Relaxed structures from a DFT study of Be on Si's site next to P on Si's site in SiC (P63mc); 4H polytype

They can include metastable forms, forms that only their symmetry keeps from distorting, and reference structures, such as a clean host or a free molecule. Many lattices were held, and may come from another functional. Learned potentials proposed many of the starting structures, and made any amorphous part.

A supercell with the defect (1 Be, 48 C, 1 P and 46 Si atoms, net moment 1 μB), relaxed in r2SCAN:
96
Lattice="9.2337 5.3311 0 -9.2337 5.3311 0 0 5.3311 10.0772" pbc="T T T"
Si 1.529 2.671 0.007
Si 4.616 2.666 -0.001
Si -6.157 5.317 0.007
Si -0.001 5.333 0.001
Si -1.553 8.005 0.002
Si 1.549 8.004 0.006
Si 4.623 7.989 0
C 0.009 10.657 1.835
C -1.539 2.668 1.887
C 1.539 2.664 1.891
C -6.154 5.329 1.892
C -3.078 5.329 1.887
C 0 5.33 1.888
C 3.077 5.329 1.889
C 6.149 5.328 1.89
C -4.619 7.995 1.89
C -1.539 7.994 1.888
C 1.541 7.993 1.89
C 4.618 7.995 1.891
Si -0.002 1.789 2.514
Si -4.611 4.44 2.527
Si -1.539 4.443 2.527
Si 1.539 4.445 2.526
Si 4.615 4.441 2.525
Si -6.154 7.108 2.526
Si -3.081 7.103 2.524
Si 0.001 7.102 2.523
Si 3.083 7.104 2.525
Si 6.158 7.106 2.522
Si -1.553 9.768 2.509
Si 1.553 9.763 2.518
C -1.539 4.442 4.415
C 1.537 4.442 4.412
C -6.156 7.107 4.418
C -3.079 7.106 4.411
C 0.002 7.104 4.41
C 3.079 7.107 4.418
C 6.157 7.108 4.416
C -4.618 9.773 4.419
C -1.533 9.78 4.397
C 1.536 9.773 4.409
C 4.62 9.775 4.414
C 0 12.431 4.406
Si 3.073 5.33 5.045
Si -7.696 8 5.039
Si -4.614 7.996 5.042
Si -1.538 7.985 5.027
Si 1.535 7.992 5.039
Si 4.618 8.002 5.041
Si 7.695 8.003 5.039
Si -3.078 10.663 5.037
Si 0 10.659 5.038
Si 3.082 10.662 5.043
Si -3.068 5.335 5.075
Si -0.009 5.332 5.067
C -0.002 5.341 6.918
C -4.625 7.995 6.928
C 1.542 7.991 6.932
C 4.621 8.001 6.929
C -1.544 8.116 6.879
C -6.16 10.667 6.938
C -3.08 10.67 6.927
C -0.003 10.664 6.926
C 3.073 10.664 6.932
C 6.154 10.678 6.929
C -1.535 13.335 6.931
C 1.528 13.33 6.933
Si 1.498 6.201 7.538
Si 6.162 8.92 7.55
Si -0.007 14.262 7.535
Be -1.519 6.035 7.62
Si -6.158 8.886 7.554
Si -3.09 8.874 7.56
Si 0.008 8.869 7.564
Si 3.078 8.885 7.553
Si 4.645 11.541 7.55
Si -4.622 11.555 7.556
Si -1.54 11.557 7.554
Si 1.541 11.553 7.556
C -1.481 6.182 9.486
C 1.484 6.19 9.475
C -6.153 8.883 9.453
C -3.071 8.873 9.452
C 0.001 8.888 9.454
C 3.07 8.876 9.452
C 6.152 8.885 9.452
C -4.629 11.549 9.453
C 4.63 11.549 9.452
C -1.535 11.563 9.451
C 1.535 11.563 9.453
C -0.001 14.281 9.474
P -0.023 5.347 10.071
Si -1.526 7.974 10.066
Si -3.077 10.657 10.076
Si 3.084 10.664 10.075
Si 6.176 10.661 10.07

A supercell with the defect (1 Be, 48 C, 1 P and 46 Si atoms, net moment 1 μB), relaxed in HSE06:
96
Lattice="9.2337 5.3311 0 -9.2337 5.3311 0 0 5.3311 10.0772" pbc="T T T"
Si 1.529 2.671 0.007
Si -6.157 5.318 0.007
Si -0.001 5.334 0.001
Si -1.553 8.006 0.002
Si 1.549 8.004 0.005
Si 4.622 7.989 0
C 0.009 10.657 1.831
C -1.539 2.667 1.886
C 1.539 2.664 1.891
C -6.154 5.329 1.892
C -3.078 5.329 1.887
C -0.001 5.329 1.888
C 3.077 5.329 1.889
C 6.148 5.328 1.89
C -4.619 7.994 1.891
C -1.539 7.994 1.888
C 1.541 7.993 1.89
C 4.617 7.995 1.891
Si -0.002 1.789 2.514
Si -4.611 4.44 2.528
Si -1.539 4.442 2.527
Si 1.539 4.445 2.526
Si 4.615 4.44 2.525
Si -6.154 7.107 2.526
Si -3.082 7.102 2.523
Si 0.001 7.102 2.522
Si 3.083 7.104 2.525
Si 6.157 7.106 2.522
Si -1.552 9.769 2.507
Si 1.553 9.763 2.518
C -1.539 4.442 4.415
C 1.537 4.442 4.412
C -6.156 7.107 4.418
C -3.079 7.105 4.411
C 0.002 7.103 4.41
C 3.078 7.107 4.418
C 6.157 7.108 4.416
C -4.618 9.773 4.419
C -1.532 9.781 4.395
C 1.536 9.773 4.409
C 4.621 9.776 4.415
C 0 12.431 4.406
Si 3.072 5.33 5.045
Si -7.696 8 5.039
Si -4.615 7.996 5.041
Si -1.538 7.986 5.017
Si 1.536 7.992 5.039
Si 4.618 8.002 5.041
Si 7.695 8.002 5.039
Si -3.079 10.664 5.036
Si 0.001 10.66 5.038
Si 3.083 10.662 5.043
Si -3.068 5.334 5.076
Si -0.009 5.331 5.067
C -0.003 5.341 6.919
C -4.625 7.994 6.928
C 1.543 7.991 6.932
C 4.621 8 6.929
C -1.542 8.139 6.871
C -6.161 10.667 6.939
C -3.08 10.67 6.927
C -0.001 10.666 6.926
C 3.074 10.664 6.932
C 6.158 10.677 6.932
C -1.536 13.334 6.932
C 1.528 13.33 6.933
Si 1.497 6.202 7.539
Si 6.16 8.919 7.548
Si -0.007 14.261 7.535
Be -1.524 6.006 7.632
Si -6.16 8.886 7.554
Si -3.097 8.879 7.562
Si 0.016 8.876 7.566
Si 3.08 8.886 7.552
Si 4.646 11.54 7.55
Si -4.624 11.556 7.555
Si -1.54 11.558 7.553
Si 1.541 11.555 7.555
C -1.481 6.181 9.487
C 1.482 6.188 9.476
C -6.153 8.883 9.453
C -3.071 8.873 9.453
C 0.001 8.888 9.455
C 3.069 8.876 9.452
C 6.151 8.885 9.452
C -4.629 11.549 9.453
C 4.63 11.549 9.453
C -1.535 11.563 9.451
C 1.534 11.563 9.453
C 0 14.283 9.474
P -0.021 5.346 10.071
Si -1.526 7.973 10.066
Si 4.616 7.997 10.076
Si -3.077 10.658 10.075
Si 3.084 10.664 10.075
Si 6.175 10.66 10.07

A supercell with the defect (1 Be, 48 C, 1 P and 46 Si atoms, net moment 1 μB), relaxed in PBEsol:
96
Lattice="9.2337 5.3311 0 -9.2337 5.3311 0 0 5.3311 10.0772" pbc="T T T"
Si 1.525 2.671 0.005
Si 4.616 2.668 -0.001
Si -6.159 5.32 0.006
Si -0.002 5.331 0
Si -1.55 8.006 0.003
Si 1.547 8.006 0.006
C 0.008 10.656 1.832
C -1.54 2.669 1.889
C 1.539 2.664 1.89
C -6.154 5.33 1.891
C -3.077 5.33 1.886
C -0.001 5.33 1.888
C 3.077 5.33 1.889
C 6.15 5.329 1.888
C -4.619 7.996 1.89
C -1.539 7.994 1.888
C 1.54 7.993 1.891
C 4.618 7.995 1.89
Si -0.004 1.787 2.514
Si -4.611 4.441 2.524
Si -1.539 4.443 2.527
Si 1.538 4.445 2.526
Si 4.616 4.442 2.524
Si -6.155 7.109 2.525
Si -3.08 7.105 2.524
Si -0.001 7.103 2.527
Si 3.082 7.105 2.524
Si 6.158 7.106 2.522
Si -1.552 9.767 2.512
Si 1.551 9.764 2.518
C -1.537 4.443 4.415
C 1.537 4.442 4.412
C -6.156 7.106 4.417
C -3.078 7.107 4.41
C 0.001 7.104 4.412
C 3.08 7.107 4.418
C 6.159 7.107 4.417
C -4.617 9.773 4.418
C -1.533 9.773 4.4
C 1.537 9.772 4.409
C 4.62 9.775 4.412
C 0.001 12.428 4.407
Si 3.074 5.329 5.045
Si -7.696 7.999 5.041
Si -4.613 7.995 5.041
Si 1.535 7.99 5.041
Si 4.622 8.001 5.042
Si 7.697 8.001 5.039
Si -3.075 10.66 5.039
Si -0.001 10.654 5.042
Si 3.082 10.661 5.042
Si -3.065 5.338 5.069
Si -0.007 5.333 5.072
Si -1.538 7.981 5.059
C -0.011 5.342 6.923
C -4.625 7.999 6.926
C -1.554 8.016 6.912
C 1.538 7.99 6.932
C 4.623 8.006 6.93
C -6.16 10.671 6.938
C -3.08 10.666 6.929
C -0.006 10.655 6.928
C 3.069 10.663 6.93
C 6.143 10.676 6.923
C -1.533 13.334 6.932
C 1.526 13.329 6.934
Si 1.496 6.199 7.54
Si -0.005 14.266 7.54
Be -1.489 6.171 7.591
Si -0.018 8.849 7.557
Si -6.157 8.885 7.556
Si -3.066 8.861 7.552
Si 3.077 8.885 7.555
Si 6.176 8.923 7.557
Si 1.536 11.549 7.557
Si 4.642 11.547 7.551
Si -4.616 11.553 7.557
Si -1.54 11.552 7.554
C -1.478 6.184 9.479
C 1.481 6.188 9.475
C -6.153 8.884 9.453
C -3.07 8.874 9.45
C -0.001 8.887 9.452
C 3.069 8.876 9.452
C 6.154 8.886 9.453
C 4.63 11.55 9.45
C -4.629 11.55 9.453
C -1.535 11.564 9.45
C 1.534 11.563 9.453
C 0 14.284 9.475
P -0.027 5.348 10.069
Si -4.61 7.992 10.075
Si -1.528 7.973 10.067
Si -3.076 10.657 10.074
Si 3.083 10.665 10.075
Si 6.18 10.666 10.066

A supercell with the defect (1 Be, 48 C, 1 P and 46 Si atoms, net moment 1 μB), relaxed in RPBE:
96
Lattice="9.2337 5.3311 0 -9.2337 5.3311 0 0 5.3311 10.0772" pbc="T T T"
Si 1.526 2.671 0.005
Si 4.616 2.668 -0.001
Si -6.158 5.32 0.006
Si -0.002 5.332 0
Si -1.551 8.005 0.003
Si 1.548 8.005 0.006
C 0.007 10.656 1.836
C -1.54 2.669 1.889
C 1.539 2.664 1.891
C -6.154 5.33 1.891
C -3.077 5.33 1.886
C -0.001 5.33 1.888
C 3.077 5.33 1.889
C 6.15 5.329 1.888
C -4.619 7.996 1.89
C -1.539 7.994 1.888
C 1.54 7.993 1.891
C 4.618 7.995 1.89
Si -0.004 1.787 2.515
Si -4.611 4.441 2.525
Si -1.539 4.443 2.527
Si 1.538 4.445 2.526
Si 4.616 4.442 2.524
Si -6.155 7.109 2.525
Si -3.08 7.105 2.524
Si 0 7.103 2.527
Si 3.083 7.105 2.525
Si 6.158 7.106 2.522
Si -1.552 9.767 2.513
Si 1.551 9.764 2.519
C -1.538 4.443 4.415
C 1.537 4.442 4.412
C -6.156 7.107 4.417
C -3.079 7.107 4.409
C 0.001 7.104 4.412
C 3.08 7.107 4.418
C 6.158 7.107 4.417
C -4.617 9.773 4.418
C -1.533 9.773 4.401
C 1.537 9.772 4.41
C 4.62 9.775 4.413
C 0 12.428 4.407
Si 3.074 5.329 5.045
Si -7.696 7.999 5.04
Si -4.614 7.995 5.041
Si 1.535 7.99 5.041
Si 4.622 8.002 5.042
Si 7.696 8.002 5.039
Si -3.075 10.66 5.039
Si -0.001 10.655 5.042
Si 3.082 10.662 5.042
Si -3.066 5.338 5.069
Si -0.007 5.333 5.072
Si -1.538 7.981 5.057
C -0.012 5.343 6.923
C -4.626 7.999 6.926
C -1.554 8.018 6.911
C 1.538 7.99 6.932
C 4.624 8.007 6.93
C -6.16 10.67 6.938
C -3.08 10.665 6.929
C -0.007 10.654 6.928
C 3.07 10.663 6.93
C 6.145 10.679 6.923
C -1.533 13.335 6.932
C 1.526 13.328 6.934
Si 1.497 6.199 7.539
Si -0.005 14.266 7.539
Be -1.489 6.163 7.594
Si -0.017 8.848 7.558
Si -6.157 8.885 7.556
Si -3.068 8.861 7.553
Si 3.077 8.885 7.555
Si 6.176 8.924 7.557
Si 1.536 11.549 7.558
Si 4.642 11.547 7.551
Si -4.616 11.553 7.557
Si -1.54 11.553 7.554
C -1.535 11.563 9.45
C -1.481 6.186 9.475
C 1.485 6.19 9.474
C -6.153 8.884 9.453
C -3.07 8.874 9.45
C -0.001 8.887 9.452
C 3.069 8.877 9.452
C 6.154 8.887 9.452
C -4.628 11.55 9.453
C 1.534 11.563 9.452
C 4.629 11.55 9.45
C 0 14.28 9.473
P -0.027 5.348 10.069
Si -4.61 7.992 10.075
Si -1.529 7.974 10.067
Si -3.076 10.657 10.074
Si 3.083 10.665 10.075
Si 6.18 10.666 10.066
